Calculated properties

scalar-relativistic PBE0 predicts that an isolated pair of neutral S atoms (lowest electronic state found, relative to the separate atoms) (remark: not checked against measurements) has an interaction energy (0.15 Å apart) of 9256.5 eV, an interaction energy (0.2 Å apart) of 5338.9 eV, an interaction energy (0.25 Å apart) of 3355.8 eV, an interaction energy (0.3 Å apart) of 2277.8 eV, an interaction energy (0.35 Å apart) of 1656.7 eV and an interaction energy (0.4 Å apart) of 1203.7 eV. ωB97X-D3(BJ) gives the gas-phase reaction Ru(C2H5)Cp(CO)2 + cyclo[CH2SiH2CH2SiH2] → Ru(CH2SiH2CH2SiH2CH2CH3)Cp(CO)2 (second reactant: a molecular model of a carbosilane ring of two Si; surface modeled: a low-k organosilicate) a transition-state entropy at 298 K and 1 bar (relative to the separated reactants, singlet path, step 2 of 2) of -194.8 J/(mol K) and a zero-point contribution to the transition-state enthalpy (relative to the separated reactants, singlet path, step 2 of 2) of 3.8 kJ/mol. r²SCAN+rVV10 predicts that the reaction RuCpEt(CO)2 → Ru(C5H5)Et(CO)* + CO (RuCpEt(CO)2 = dicarbonyl(cyclopentadienyl)(ethyl)ruthenium) on methylated amorphous SiO2 (a model of SiOCH), with 2.8 Si-CH3 and 1.4 OH per nm² (1.45 nm² cell) (remark: one patch of a glass that a learned potential made; the slab may have a lower form) has a Bader charge of the reacting O atom at the transition state of -1.47 e, a Bader charge of the reacting Ru atom at the transition state of 0.86 e and a Bader charge of the reacting C atom at the transition state of 0.94 e. rev-vdW-DF2 on r²SCAN+rVV10 geometries predicts that single Ga atom on suspended single-layer 1T-PtSe₂ with one V_Se in the top face (remark: not checked against measurements; may not be converged; from below, a trap on the path costs more to leave; leaving the opening costs more) has a barrier to pass through the sheet from where it lands (from above) of 1.53 eV and a barrier to pass through the sheet from where it lands (from below) of 0.48 eV. transition-state theory on optB88-vdW//r²SCAN+rVV10 gives the reaction C4H12NOSi* + H* → C4H13NOSi at a full inhibitor layer of bis(dimethylamino)dimethylsilane (bound by SiMe2(NMe2)2 + H* → SiC4H12N* + C2H7N; 1.8 per nm²) on amorphous Al2O3 with 7.2 OH per nm² (1.11 nm² cell) (remark: r2SCAN+rVV10 missed its lab check on layers' densities and losses; one patch of a glass that a learned potential made; the slab has a lower form) a log10 of the net rate per site in s⁻¹, ignoring competing reactions (150 °C) of -0.9, a log10 of the net rate per site in s⁻¹, ignoring competing reactions (250 °C) of 3.0, a log10 of the net rate per site in s⁻¹, ignoring competing reactions (350 °C) of 5.6 and a log10 of the net rate per site in s⁻¹, ignoring competing reactions (450 °C) of 7.5. DFT-r2SCAN gives Co on Si's site in Si2N2O (Cmc21) (in its lowest form at each charge) (remark: the supercell may bias an open shell's anisotropy; not checked against measurements) a lowest principal value of the elastic dipole (positive if it expands the crystal) (charge -1, Fermi level at the valence band top) of 5.4 eV, a middle principal value of the elastic dipole (positive if it expands the crystal) (charge -1, Fermi level at the valence band top) of 10.1 eV and a highest principal value of the elastic dipole (positive if it expands the crystal) (charge -1, Fermi level at the valence band top) of 12.2 eV. r²SCAN with semicore states gives a Ga atom (bonded to 5 O at 1.86 to 2.03 Å) in amorphous-phase Ga₂O₃ (no defects, quench #4) (remark: such values missed their lab check; a learned potential made the glass) a quadrupole coupling C_Q of ⁷¹Ga of 12.4 MHz. RPBE//rev-vdW-DF2 predicts that the loss of one H atom from adsorbed CH₂C(O)CHC(CH₂)O to the Mo(111) surface, leaving CH₂C(O)CHC(CH)O* and H* (remark: not checked against measurements) has a reaction energy (each species adsorbed separately) of 0.04 eV. DFT-HSE06 predicts that a V_Si-B_Si pair in diamond cubic elemental silicon (charge -1, spin 1, about C3v symmetry, nucleus: Si with 4 Si at 2.36 to 2.37 Å, 3.97 Å from the atom with the most spin, mean of 3 alike) (remark: the isotropic part lacks core polarization) has a principal ²⁹Si hyperfine value (smallest in size) of -8.86 MHz, a principal ²⁹Si hyperfine value (middle in size) of -9.15 MHz and a principal ²⁹Si hyperfine value (largest in size) of -13.9 MHz. DFT-r2SCAN gives the coincidence interface of Si-terminated CoSi2(111) with Ti(0001) (7:12 surface unit cells, twist angle 10.9°, in-plane strain in Ti of -2.2% and -2.2%) (remark: not checked against measurements; an idealized interface; the partner has distorted; the interface was relaxed in a higher electronic state; its electronic or magnetic state is unsure) a work of cleaving inside the CoSi2, leaving its interfacial layer attached of 3.36 J/m². LAK on r²SCAN geometries gives a Ga atom (bonded to 4 O; 2.46 Å from the defect) at an O vacancy (charge 0; the missing O was bonded to 1 In and 2 Ga; nearest metals In at 1.6 Å, Ga at 1.6 Å, Ga at 2.5 Å, Ga at 3.3 Å and Ga at 3.6 Å) in low-density amorphous structure of InGaZnO₄ at 4.75 grams per cubic centimetre (remark: such values missed their lab check; a learned potential made the glass; includes a lasting rearrangement of the glass) a quadrupole coupling C_Q of ⁷¹Ga of 29.6 MHz. PBE0-D3(BJ)//ωB97X-D3(BJ) gives gaseous Nb(OH) (name: hydroxoniobium) (remark: the triplet is spin-contaminated, so the true gap may differ much) an electronic energy of the triplet relative to the quintet of 0.70 eV. PBE0-D3(BJ) gives gaseous CuF2 a dipole moment of 0.00 D, a HOMO energy of -9.98 eV, a calculated HOMO-LUMO gap of 4.24 eV, a zero-point energy of 10.7 kJ/mol, a standard entropy at 298 K of 256 J/(mol K) and a harmonic wavenumber of the strongest infrared band of 769 cm-1. RPBE on rescaled PBEsol geometries gives hexagonal elemental ruthenium(303̄2) surface (P6₃/mmc, #194) (non-reconstructed, misoriented from (101̄1), terraces capped by a narrowly spaced plane pair, energetically preferred edge termination at the PBEsol level, its lowest-coordination site being Ru with 8 nearest neighbors) (remark: not checked against measurements) a work function of 4.70 eV. In experiments on Ru (hexagonal close packed, P63/mmc), the work function is 4.71 eV. rev-vdW-DF2//r²SCAN+rVV10 predicts that butanal adsorbed on amorphous WO₃ with 4.1 OH/nm² (model of the native oxide on W) (cell footprint 1.46 nm²) (remark: not checked against measurements; one patch of a glass that a learned potential made) has a molecular adsorption energy (negative if bound) of -0.99 eV. DFT-HSE06 predicts that C54 titanium disilicide (Fddd, #70) (crystal structure from r²SCAN, cell edges a, b, c in order of increasing length) has a mean Fermi velocity of 8.23 ×10⁵ m/s. harmonic transition-state theory on RPBE//rev-vdW-DF2 gives Al(C₂H₅)₂F* dissociation into Al(C₂H₅)F* and C₂H₅* on the Al/Ni-terminated NiAl(110) surface a log10 of the forward rate constant in s⁻¹ (200 °C) of 8.3, a log10 of the forward rate constant in s⁻¹ (300 °C) of 9.0, a log10 of the forward rate constant in s⁻¹ (400 °C) of 9.4, a log10 of the backward rate constant in s⁻¹ (300 °C, per site at unit coverages) of 9.2 and a log10 of the reaction probability per collision from the gas (300 °C) of -5.8. ωB97X-D3(BJ) gives the transition state of the gas-phase oxidative addition W(CO)5 + CH3OH → WH(CH3O)(CO)5 (singlet path) a magnitude of the imaginary frequency of 1188 cm-1, a C-H distance (additional bond between the two reactants) of 1.80 Å, a C-H Mayer bond order (additional bond between the two reactants) of 0.16 and a total Hirshfeld charge on the first reactant's atoms of 0.16 e. DFT-r2SCAN gives an In atom (with a share of the trapped electrons; neighbours O at 2.13, 2.22, 2.26 and 2.29 Å; nearest metal In at 2.87 Å; 1.71 Å from the defect) at an O vacancy (charge 0; the missing O was bonded to 3 In; nearest metals In at 1.7 Å, In at 1.9 Å, In at 2.3 Å, In at 3.1 Å and Ga at 3.3 Å) in amorphous In-Ga-Zn-O (In:Ga:Zn = 2:1:1) (remark: such values missed their lab check, which had only other elements; a learned potential made the glass) a quadrupole coupling C_Q of ¹¹⁵In of -244 MHz and a field-gradient asymmetry η of 0.40. DFT-r2SCAN predicts that wurtzite AlN with Zn on 8.33% of the cation sites and Si on 8.33% of the cation sites ((0001) film at +1% biaxial strain, one quasi-random Al40Zn4Si4N48 cell, uniform polarization reversal through the layered hexagonal structure) (remark: not checked against measurements) has a switching barrier of 389.4 meV per formula unit, an energy of the reversed state relative to the start, with the dopants left in place of 0.8 meV per formula unit and a spontaneous polarization (half the charge switched along c) of 131.7 μC/cm². binary-encounter-Bethe (BEB) theory on Hartree-Fock orbitals with an ωB97M-V threshold predicts that gaseous SF5Cl (name: chloropentafluorosulfur) has a peak total electron-impact ionization cross section of 9.51 Å². RPBE//rev-vdW-DF2 predicts that the reaction Rh(CH3CH(CH2)CH3)F* → RhF* + CH3CH(CH2)CH3* on Al/Rh-terminated RhAl(110) (remark: further bonds break past the saddle) has an activation barrier from the adsorbed reactant of 0.73 eV. r²SCAN-D4//ωB97X-D3(BJ) gives the gas-phase dissociative ionization e⁻ + AlCl3(thf) → AlCl2(thf)⁺ + Cl + 2 e⁻ (thf: tetrahydrofuran) (remark: not checked against measurements) a thermochemical threshold energy at 0 K of 11.01 eV. r²SCAN-D4//ωB97X-D3(BJ) gives the gas-phase dissociative electron attachment e⁻ + InMeCl → InCl + CH3⁻ (remark: not checked against measurements) a thermochemical threshold energy at 0 K of 0.70 eV.